Computed values

Q: What does r²SCAN give for triclinic CaF12Pd3Rb2 [P-1, no. 2]?
A: The splitting between the top valence band and the next same-spin band is 0.02 eV.

Q: What does r²SCAN give for triclinic AgF6Sr2 [P-1, no. 2]?
A: The splitting between the top valence band and the next same-spin band is 0.09 eV.

Q: What does r2SCAN+rVV10 give for O [Fmmm]?
A: The splitting between the top valence band and the next same-spin band is 0.32 eV.

Task: estimate the r2SCAN+rVV10 result for tetragonal Ca5P2Sb [I4/mcm, no. 140].
Answer: splitting between the top valence band and the next same-spin band 0.06 eV

Q: What does r2SCAN+rVV10 give for monoclinic FeRb3Se4 [C2, no. 5]?
A: The splitting between the top valence band and the next same-spin band is 0.25 eV.

Task: estimate the r2SCAN+U result for tetragonal F6NaNiRb2 [I4/mmm, no. 139].
Answer: splitting between the top valence band and the next same-spin band 0.86 eV

Q: What does r2SCAN+rVV10 give for triclinic Br12C2RbY6 [P-1, no. 2]?
A: The splitting between the top valence band and the next same-spin band is 0.79 eV.

Task: estimate the r2SCAN+rVV10 result for Ca5BiP2 [I4/mcm].
Answer: splitting between the top valence band and the next same-spin band 0.01 eV

Q: What does r²SCAN give for triclinic Cu3F8Zn [P1, no. 1]?
A: The splitting between the top valence band and the next same-spin band is 0.56 eV.

Task: estimate the r2SCAN+U+rVV10 result for K2Hg2NiBr8 [C2/m].
Answer: splitting between the top valence band and the next same-spin band 0.32 eV

Task: estimate the r²SCAN result for triclinic Ag7F12Y [P-1, no. 2].
Answer: splitting between the top valence band and the next same-spin band 0.00 eV

Task: estimate the r2SCAN+rVV10 result for KRuCl4 [P-1].
Answer: splitting between the top valence band and the next same-spin band 0.01 eV

Task: estimate the r²SCAN result for triclinic H6K2O6Os [P-1, no. 2].
Answer: splitting between the top valence band and the next same-spin band 0.56 eV